Simulation summary

harmonic transition-state theory on RPBE//rev-vdW-DF2 run on MoF₅* → MoF₄* + F* on Cl-precovered, Si-terminated tetragonal MoSi₂(112) (6.5 Cl/nm²), in-plane cell area 1.24 nm² (remark: the surface itself rearranges; the layer rearranges into a higher form than its reference, and a lower one may exist; may include a further rebuilding of the surface; may be too fast, as any rise to the separated fragments isn't counted) finished: log10(k_1/s⁻¹), forward step, T = 200 °C = -3.3, log10(k_1/s⁻¹), forward step, T = 300 °C = -0.8, log10(k_1/s⁻¹), forward step, T = 400 °C = 0.9, log10 of the probability of reaction per impinging gas molecule at 300 °C, provided the layer does not block it = -18.3
harmonic transition-state theory on RPBE//rev-vdW-DF2 run on reaction MoCp2Cl2* → Mo(cyclo[CCHCHCHCH])CpCl2* + H* on Mo(110) precovered with 24.0 B per nm², in-plane cell area 1.75 nm² (remark: the barrier may be too high, as the path starts above the reactants' lowest state; the search may have missed a lower arrangement of the layer; may be too fast, as any rise to the separated fragments isn't counted; further bonds break past the saddle) finished: log10(k_1/s⁻¹), forward step, T = 200 °C = -0.2, log10(k_1/s⁻¹), forward step, T = 300 °C = 2.1, log10(k_1/s⁻¹), forward step, T = 400 °C = 3.8, log10 of the probability of reaction per surface impingement from the gas at 300 °C = -11.0
harmonic transition-state theory on optB88-vdW//rev-vdW-DF2 run on surface reaction SiIOCH₃* → SiOCH₃* + I* over ZrSi₂(021), Si-terminated, axes c < a < b (remark: the same calculation in rev-vdW-DF2 missed its lab check on barriers) finished: log10(k_1/s⁻¹), forward step, T = 200 °C = 10.1, log10(k_1/s⁻¹), forward step, T = 300 °C = 10.5, log10(k_1/s⁻¹), forward step, T = 400 °C = 10.8, log10 of the site-normalized backward rate constant in s⁻¹ at unit coverages, 300 °C = 3.3
harmonic transition-state theory on RPBE//rev-vdW-DF2 run on the reaction CH2C(CH2)NH2* → CH2C(CH2)NH* + H* on Ni/Si-terminated NiSi(010) (axes b < a < c) finished: log10(k_1/s⁻¹), forward step, T = 200 °C = 4.0, log10(k_1/s⁻¹), forward step, T = 300 °C = 5.5, log10(k_1/s⁻¹), forward step, T = 400 °C = 6.6, log10 of the site-normalized backward rate constant in s⁻¹ at unit coverages, 300 °C = 3.3
harmonic transition-state theory on r2SCAN+rVV10//rev-vdW-DF2 run on Si₂Cl₆(ads) → SiCl₂SiCl₃(ads) + Cl(ads) on TiSi₂(111) (C54 phase, Si termination, F precoverage 13.2 nm⁻²), in-plane cell area 1.36 nm² (remark: the same calculation in rev-vdW-DF2 missed its lab check on clean surfaces' barriers; the surface itself rearranges; the layer rearranges into a lower form than its reference; the layer has a lower arrangement that the search missed; counts from the reactant's rearranged layer; the top may be too high, as its layer is in a higher form than the reactant's; the search may have missed a lower arrangement of the layer; may include a further rebuilding of the surface; the layer is metastable; the barrier may be too low, as DFT didn't follow the whole path; may be too fast, as any rise to the separated fragments isn't counted) finished: log10(k_1/s⁻¹), forward step, T = 200 °C = -0.4, log10(k_1/s⁻¹), forward step, T = 300 °C = 2.0, log10(k_1/s⁻¹), forward step, T = 400 °C = 3.7
harmonic transition-state theory on RPBE//rev-vdW-DF2 run on SiI₃OCH(CH₃)₂* → SiI₂OCH(CH₃)₂* + I* on Si/Ti-terminated Ti₅Si₃(0001) (remark: the program warned about an electronic state; an adsorbate has partly split; it probably has a faster way to split) finished: log10(k_1/s⁻¹), forward step, T = 200 °C = 11.6, log10(k_1/s⁻¹), forward step, T = 300 °C = 11.8, log10(k_1/s⁻¹), forward step, T = 400 °C = 11.9
harmonic transition-state theory on r2SCAN+rVV10//rev-vdW-DF2 run on the reaction CH3N(CH3)CH2C(CH3)O* → CH3CCH2N(CH3)CH3* + O* on Al-terminated NiAl(100) (remark: the same calculation in rev-vdW-DF2 missed its lab check on barriers) finished: log10(k_1/s⁻¹), forward step, T = 200 °C = 5.1, log10(k_1/s⁻¹), forward step, T = 300 °C = 6.5, log10(k_1/s⁻¹), forward step, T = 400 °C = 7.6, log10 of the site-normalized backward rate constant in s⁻¹ at unit coverages, 300 °C = -3.2, log10 of the probability of reaction per surface impingement from the gas at 300 °C = 0.0
harmonic transition-state theory on r2SCAN+rVV10//rev-vdW-DF2 run on CH₃OH(ads) → CH₂OH(ads) + H(ads) on Al-terminated D023-ZrAl₃(110) (remark: the same calculation in rev-vdW-DF2 missed its lab check on barriers) finished: log10(k_1/s⁻¹), forward step, T = 200 °C = -3.8, log10(k_1/s⁻¹), forward step, T = 300 °C = -1.0, log10(k_1/s⁻¹), forward step, T = 400 °C = 0.9, log10 of the site-normalized backward rate constant in s⁻¹ at unit coverages, 300 °C = -2.7, log10 of the probability of reaction per surface impingement from the gas at 300 °C = -10.0
harmonic transition-state theory on r2SCAN+rVV10//rev-vdW-DF2 run on reaction CoCp(CO)2* → Co(cyclo[CCHCHCHCH])(CO)2* + H* on Si-terminated CoSi2(111) precovered with 2.7 N(CH3)2 per nm², in-plane cell area 1.49 nm² (remark: the same calculation in rev-vdW-DF2 missed its lab check on clean surfaces' barriers; may be too fast, as any rise to the separated fragments isn't counted) finished: log10(k_1/s⁻¹), forward step, T = 200 °C = 0.8, log10(k_1/s⁻¹), forward step, T = 300 °C = 2.8, log10(k_1/s⁻¹), forward step, T = 400 °C = 4.3, log10 of the probability of reaction per impinging gas molecule at 300 °C, provided the layer does not block it = -3.1
harmonic transition-state theory on rev-vdW-DF2 run on reaction Ir(Me-amd)(CO)2* → Ir(Me-amd)(CO)* + CO* on Ir(111) precovered with 6.2 CH3 per nm², 1.61 nm² cell, Me-amd: N,N'-dimethylacetamidinate (remark: this method missed its lab check on clean surfaces' barriers; may be too fast, as any rise to the separated fragments isn't counted) finished: log10(k_1/s⁻¹), forward step, T = 200 °C = 10.0, log10(k_1/s⁻¹), forward step, T = 300 °C = 10.7, log10(k_1/s⁻¹), forward step, T = 400 °C = 11.1, log10 of the probability of reaction per impinging gas molecule at 300 °C, provided the layer does not block it = 0.0
harmonic transition-state theory on RPBE//rev-vdW-DF2 run on reaction Rh(CH2CHCHCH2)(Cp)* → Rh(cyclo[CCHCHCHCH])(CH2CHCHCH2)* + H* on Rh(211) precovered with 7.9 NH per nm², in-plane cell area 1.78 nm² (remark: may be too fast, as any rise to the separated fragments isn't counted; the reactant is unbound in this method, so this means little) finished: log10(k_1/s⁻¹), forward step, T = 200 °C = -13.4, log10(k_1/s⁻¹), forward step, T = 300 °C = -9.1, log10(k_1/s⁻¹), forward step, T = 400 °C = -6.0
harmonic transition-state theory on optB88-vdW//rev-vdW-DF2 run on dissociation of Al(N(CH₃)₂)2(Me-amd)* into Al(N(CH₃)₂)(Me-amd)* and N(CH₃)₂* on Al/Ru-terminated RuAl(110), Me-amd: N,N'-dimethylacetamidinate (remark: the same calculation in rev-vdW-DF2 missed its lab check on barriers) finished: log10(k_1/s⁻¹), forward step, T = 200 °C = 6.3, log10(k_1/s⁻¹), forward step, T = 300 °C = 7.4, log10(k_1/s⁻¹), forward step, T = 400 °C = 8.2, log10 of the site-normalized backward rate constant in s⁻¹ at unit coverages, 300 °C = 2.2, log10 of the probability of reaction per surface impingement from the gas at 300 °C = 0.0
harmonic transition-state theory on RPBE//rev-vdW-DF2 run on the reaction PtCl2(CO)2* → PtCl2(CO)* + CO* on Si-terminated PtSi(011) (axes b < a < c) precovered with 2.5 H per nm², 1.58 nm² cell (remark: a pose with a barely broken bond is lower; an adsorbed state may be short-lived; it may split as it lands; a lower path, on which other bonds change too, may exist; may be too fast, as any rise to the separated fragments isn't counted) finished: log10(k_1/s⁻¹), forward step, T = 200 °C = 10.7, log10(k_1/s⁻¹), forward step, T = 300 °C = 11.3, log10(k_1/s⁻¹), forward step, T = 400 °C = 11.6
harmonic transition-state theory on optB88-vdW//rev-vdW-DF2 run on reaction Ru(Me-amd)2* → Ru(CH3NC(CH3)NCH2)(Me-amd)* + H* on Ru(10-15), Me-amd: N,N'-dimethylacetamidinate (remark: the same calculation in rev-vdW-DF2 missed its lab check on barriers; the barrier may be far too high, as the path may not begin at the reactant's lowest pose) finished: log10(k_1/s⁻¹), forward step, T = 200 °C = 4.6, log10(k_1/s⁻¹), forward step, T = 300 °C = 6.0, log10(k_1/s⁻¹), forward step, T = 400 °C = 7.0, log10 of the site-normalized backward rate constant in s⁻¹ at unit coverages, 300 °C = 3.4
harmonic transition-state theory on RPBE//rev-vdW-DF2 run on the reaction Pt(CH3C(O)CHC(CH2)O)(acac)* → Pt(acac)* + CH3C(O)CHC(CH2)O* on Pt(111), acac: acetylacetonate (remark: DFT didn't follow the whole path; the saddle is mainly another motion than the bond's breaking) finished: log10(k_1/s⁻¹), forward step, T = 200 °C = 9.2, log10(k_1/s⁻¹), forward step, T = 300 °C = 10.3, log10(k_1/s⁻¹), forward step, T = 400 °C = 11.1, log10 of the site-normalized backward rate constant in s⁻¹ at unit coverages, 300 °C = 2.9
harmonic transition-state theory on RPBE//rev-vdW-DF2 run on the reaction NiCl* → Ni* + Cl* on Ni-terminated δ-Ni2Si(100) (axes b < a < c) precovered with 15.3 Si per nm², 1.05 nm² cell (remark: a bond is so stretched that an adsorbate may be little more than its pieces; the barrier may be far too high, as the path may not begin at the reactant's lowest pose) finished: log10(k_1/s⁻¹), forward step, T = 200 °C = 7.0, log10(k_1/s⁻¹), forward step, T = 300 °C = 7.9, log10(k_1/s⁻¹), forward step, T = 400 °C = 8.6
harmonic transition-state theory on optB88-vdW//rev-vdW-DF2 run on reaction AlH(Cp)* → Al(Cp)* + H* on Al/Cu-terminated η2-CuAl(001) (axes b < c < a) (remark: the same calculation in rev-vdW-DF2 missed its lab check on barriers) finished: log10(k_1/s⁻¹), forward step, T = 200 °C = 8.1, log10(k_1/s⁻¹), forward step, T = 300 °C = 9.0, log10(k_1/s⁻¹), forward step, T = 400 °C = 9.6, log10 of the site-normalized backward rate constant in s⁻¹ at unit coverages, 300 °C = 11.2
harmonic transition-state theory on RPBE//rev-vdW-DF2 run on WF₄–O bond-breaking step WOF₄* → WF₄* + O* on Si-terminated t-WSi₂(112) with 3.2 N(CH₃)₂ nm⁻² preadsorbed, in-plane cell area 1.24 nm² (remark: the barrier may be too high, as the path starts above the reactants' lowest state; the surface itself rearranges; a lower path, on which other bonds change too, may exist; only an estimate, as no saddle converged; may be too fast, as any rise to the separated fragments isn't counted; further bonds break past the saddle; the reactant is unbound in this method, so this means little) finished: log10(k_1/s⁻¹), forward step, T = 200 °C = -8.9, log10(k_1/s⁻¹), forward step, T = 300 °C = -5.5, log10(k_1/s⁻¹), forward step, T = 400 °C = -3.1
harmonic transition-state theory on RPBE//rev-vdW-DF2 run on reaction Ta(NH3)Cp(CO)2* → Ta(NH2)Cp(CO)2* + H* on N-terminated ε-TaN(10-11) (remark: a bond is so stretched that an adsorbate may be little more than its pieces; a pose with a barely broken bond is lower) finished: log10(k_1/s⁻¹), forward step, T = 200 °C = 4.9, log10(k_1/s⁻¹), forward step, T = 300 °C = 6.3, log10(k_1/s⁻¹), forward step, T = 400 °C = 7.2
harmonic transition-state theory on rev-vdW-DF2 run on reaction TiO(CH3CH(CH3)O)3* → Ti(CH3CH(CH3)O)3* + O* on N/Ti-terminated TiN(100) (remark: this method missed its lab check on barriers) finished: log10(k_1/s⁻¹), forward step, T = 200 °C = -12.5, log10(k_1/s⁻¹), forward step, T = 300 °C = -7.8, log10(k_1/s⁻¹), forward step, T = 400 °C = -4.6
harmonic transition-state theory on RPBE//rev-vdW-DF2 run on decomposition of adsorbed HfF₂ to adsorbed HfF and adsorbed F on silicon-terminated HfSi(210) (indexed with b < c < a) (remark: the barrier may be too low, as DFT didn't follow the whole path) finished: log10(k_1/s⁻¹), forward step, T = 200 °C = -1.3, log10(k_1/s⁻¹), forward step, T = 300 °C = 1.3, log10(k_1/s⁻¹), forward step, T = 400 °C = 3.1, log10 of the site-normalized backward rate constant in s⁻¹ at unit coverages, 300 °C = 5.6
harmonic transition-state theory on r2SCAN+rVV10//rev-vdW-DF2 run on reaction Hf(HN(CH3)2)(N(CH3)2)2(NH2)* → Hf(N(CH3)2)2(NH2)* + HN(CH3)2* on Hf/N-terminated HfN(100) (remark: the same calculation in rev-vdW-DF2 missed its lab check on barriers; the barrier may be far too high, as the top wasn't joined to the reactant; no saddle, as the path falls straight to the products) finished: log10(k_1/s⁻¹), forward step, T = 200 °C = 6.2, log10(k_1/s⁻¹), forward step, T = 300 °C = 7.7, log10(k_1/s⁻¹), forward step, T = 400 °C = 8.7, log10 of the site-normalized backward rate constant in s⁻¹ at unit coverages, 300 °C = 6.3
harmonic transition-state theory on optB88-vdW//rev-vdW-DF2 run on AlHCl₂* → AlCl₂* + H* on the Al-terminated Ni₂Al₃(101̄1) surface (remark: the same calculation in rev-vdW-DF2 missed its lab check on barriers) finished: log10(k_1/s⁻¹), forward step, T = 200 °C = 7.8, log10(k_1/s⁻¹), forward step, T = 300 °C = 8.8, log10(k_1/s⁻¹), forward step, T = 400 °C = 9.4, log10 of the site-normalized backward rate constant in s⁻¹ at unit coverages, 300 °C = 10.1, log10 of the probability of reaction per surface impingement from the gas at 300 °C = 0.0